First-principles data

formula, symmetry, system, method, result
B2 RuTi, Pm-3m, -, revPBE+SOC, density of states within about 0.2 eV of the Fermi energy 0.251 states/eV per atom; mean Fermi velocity ⟨vF⟩ 7.300 10⁵ m/s
WCrO6, -, ultrathin sheet, DFT-PBEsol, density of states within about 0.2 eV of the Fermi energy 0.135 states/eV per atom
Cs2SiBrI5, I4mm, -, DFT-r2SCAN, atomic volume 42.2 Å³ per atom
lithium hafnate, C2/c, -, DFT-HSE06, computed smallest valence-to-conduction band gap at the same k-point 6.103 eV